Simulation summary

Q: What does GGA-PBEsol give for NiMg2Si (space group P6_3/mmc)?
A: The D_calc is 3.46 g/cc and the total DOS at the Fermi energy is 0.45 per eV per atom.

Task: estimate the r²SCAN result for Bi2GdLi2Na (space group P-3m1).
Answer: D_calc 6.91 g/cc, energy relative to competing phases -5 meV atom⁻¹ and cohesion energy 2.91 eV atom⁻¹

Q: What does r²SCAN give for MoVMg2O6 (space group R3)?
A: The D_calc is 4.69 g/cc, the cohesion energy is 5.64 eV atom⁻¹ and the total DOS at the Fermi energy is 0.32 per eV per atom.

Task: estimate the r²SCAN result for beryllium tetrafluoroborate (Be(BF4)2) (space group I-42d).
Answer: D_calc 1.84 g/cc, energy relative to competing phases 32 meV atom⁻¹ and cohesion energy 5.21 eV atom⁻¹